Calculated properties

1. wurtzite beryllium monoxide, diffusion of interstitial Pd, q = +2: HSE06 energy barrier for three-dimensional migration 1.04 eV
2. fluorite-type calcium difluoride, V_{Ca}-mediated Al_{Ca} diffusion, q = -1: RPA+ on HSE06's orbitals (remark: this method missed its lab check) migration barrier in all three dimensions 1.66 eV
3. zincblende boron nitride, V_{B}-mediated Al_{B} diffusion, q = -3: RPA+ on r²SCAN's orbitals (remark: this method missed its lab check) migration barrier in all three dimensions 3.37 eV
4. In2O3, Ge migration by the interstitial mechanism, bixbyite, charge +2: HSE06 (remark: this method missed its lab check) migration barrier in all three dimensions 0.89 eV
5. La2O3, N migration by the interstitial mechanism, hexagonal, charge -3: r2SCAN (remark: this method missed its lab check) hopping barrier within the (0 0 1) plane 1.14 eV
6. Y3C4 (space group P4/mnc), Y migration by the vacancy mechanism, path: the easiest: r²SCAN on a learned potential's paths migration energy ΔEm 1.56 eV
7. α-quartz germanium(IV) oxide, diffusion of interstitial Fe, q = +2, unpaired electrons: 4: HSE06 ΔEm ([0 0 1] direction) 0.10 eV
8. orthorhombic disilicon dinitride oxide, diffusion of interstitial Na, q = +1: HSE06 ΔEm ([0 0 1] direction) 0.51 eV
9. AlAs (space group F-43m), Sn migration by the interstitial mechanism, zinc-blende, charge +2: HSE06 energy barrier for three-dimensional migration 0.99 eV
10. CdAg2SiSe2S2 (space group C2, No. 5), diffusion of interstitial Ag, ion charge: 1, path: the easiest: HSE06 on a learned potential's paths migration energy ΔEm 0.11 eV
11. gallium mononitride, V_{Ga}-mediated In_{Ga} diffusion, q = -3: RPA+ on r²SCAN's orbitals (remark: this method missed its lab check) hopping barrier within the (0 0 1) plane 2.14 eV
12. WSe2, Co migration by the interstitial mechanism, bulk 2H, charge 0, unpaired electrons: 1: RPA+ on HSE06's orbitals (remark: At the lowest form or the saddle a carrier is only weakly bound, and spreads over much of the supercell; this method missed its lab check) hopping barrier within the (0 0 1) plane 1.04 eV
13. 4H-carborundum, diffusion of interstitial H, q = -1: r2SCAN (remark: this method missed its lab check) hopping barrier within the (0 0 1) plane 2.46 eV
14. aluminium nitride, diffusion of interstitial Si, q = 0: HSE06 barrier to migration along the (0 0 1) plane 0.67 eV
15. ZrO2, Zr migration by the vacancy mechanism, monoclinic, charge -4: RPA+ on HSE06's orbitals (remark: not checked against measurements) migration barrier for the second-shortest hop (3.44 Å) 2.95 eV
16. MoS2, N migration by the vacancy mechanism, bulk 2H, on S's site, paired with a vacancy of S, charge +1: RPA+ on HSE06's orbitals (remark: In r2SCAN, at the highest saddle, a mostly empty level lies below the host's valence edge, so the defect may not quite hold this charge there; The program warned of gap_may_close; this method missed its lab check) hopping barrier within the (0 0 1) plane 3.20 eV